Calculated properties

DFT-r2SCAN run on WAl5 [P6322], Nb substituting for W, 1 in 6 finished: density of states within about 0.4 eV of the Fermi level = 0.173 states/eV per atom
r2SCAN+D4+SOC run on MgIn₂Bi [P4/mmm], neutral Bi vacancy defect, 32-atom cell finished: density of states within about 0.4 eV of the Fermi level = 0.452 states/eV per atom
DFT-r2SCAN run on MnNi₂ [I4₁/amd] finished: density of states within about 0.4 eV of the Fermi level = 0.653 states/eV per atom, spin polarisation near the Fermi level = -25.88 %, largest spin moment on one atom = 3.648 μB
DFT-HSE06 run on Sr₂CaAu [Cmcm], Y atom occupying a Ca lattice site, 1 in 6 finished: density of states within about 0.4 eV of the Fermi level = 0.818 states/eV per atom
DFT-r2SCAN run on Ca₂IrNi₄Sb₃ [C222], Ge atom occupying a Sb lattice site (4-fold site), 1 in 9 finished: density of states within about 0.4 eV of the Fermi level = 0.816 states/eV per atom
OFR2 run on Zr3Ru4Ga [R-3m] finished: density of states within about 0.4 eV of the Fermi level = 0.407 states/eV per atom
DFT-HSE06 run on In₃Ga₃PSb₅ [Pmm2], neutral In vacancy defect (next to 4 Sb), 24-atom cell finished: density of states within about 0.4 eV of the Fermi level = 0.286 states/eV per atom
DFT-HSE06 run on Ca₈Mg₂In [Imm2] finished: density of states within about 0.4 eV of the Fermi level = 0.673 states/eV per atom
DFT-r2SCAN run on Pd₄Ga₃Ge [R3], neutral Pd vacancy defect (next to 5 Ga, 2 Ge and 6 Pd), 32-atom cell finished: density of states within about 0.4 eV of the Fermi level = 0.226 states/eV per atom
DFT-PBEsol run on SrAuAs [P6̄m2], Zn atom occupying an Au lattice site (site 2 of 2), 1 in 12 finished: density of states within about 0.4 eV of the Fermi level = 0.224 states/eV per atom
MGGAC run on Ca₂Pt₃AgGe₄ [P4̄m2], neutral Ca vacancy defect, 30-atom cell finished: density of states within about 0.4 eV of the Fermi level = 0.421 states/eV per atom
r2SCAN+SOC run on Zr₂Ti₃VC₆ [P4/mmm] finished: density of states within about 0.4 eV of the Fermi level = 0.262 states/eV per atom
DFT-HSE06 run on V₃Cr₅ [Cmmm], neutral Cr vacancy defect (site 1 of 3), 32-atom cell finished: density of states within about 0.4 eV of the Fermi level = 0.617 states/eV per atom
DFT-HSE06 run on Pd2BiO4 [P-1] finished: density of states within about 0.4 eV of the Fermi level = 0.014 states/eV per atom
optB88-vdW run on Zr₂TaNbTe₈ [P3̄m1] finished: density of states within about 0.4 eV of the Fermi level = 0.509 states/eV per atom
TM run on Hf₃Ti₄C₂N₅ [R3m] finished: density of states within about 0.4 eV of the Fermi level = 0.334 states/eV per atom
DFT-r2SCAN run on Tl₂TcFCl₅ [I4mm] (remark: doubtful: the average over energy may be far from the value at the Fermi level itself, and can even change the other way) finished: density of states within about 0.4 eV of the Fermi level = 0.835 states/eV per atom
BEEF-vdW run on YCdAl [Cmcm] finished: density of states within about 0.4 eV of the Fermi level = 0.614 states/eV per atom
TM run on Y₃AuAl₃Si₂ [P31m], neutral Al vacancy defect, 54-atom cell finished: density of states within about 0.4 eV of the Fermi level = 0.434 states/eV per atom
DFT-HSE06 run on La₂Au₃Cu [Pmm2], Pt atom occupying an Au lattice site (next to 3 Au), 1 in 12 finished: density of states within about 0.4 eV of the Fermi level = 0.566 states/eV per atom
DFT-PBEsol run on CaMg₆Y [P4/mmm], Zn atom occupying a Mg lattice site (site 1 of 2), 1 in 24 finished: density of states within about 0.4 eV of the Fermi level = 0.749 states/eV per atom
rVV10 run on Pt₃NiSe₈ [R3̄m], Br atom occupying a Se lattice site (next to 3 Pt), 1 in 32 finished: density of states within about 0.4 eV of the Fermi level = 0.338 states/eV per atom
vdW-DF3-opt1 run on delta′-NbN, As atom occupying a N lattice site, 1 in 18 finished: density of states within about 0.4 eV of the Fermi level = 0.244 states/eV per atom
optB86b-vdW run on Ti2Pd2InGa [P-6m2], neutral Ga-on-In antisite, 36-atom cell finished: density of states within about 0.4 eV of the Fermi level = 0.757 states/eV per atom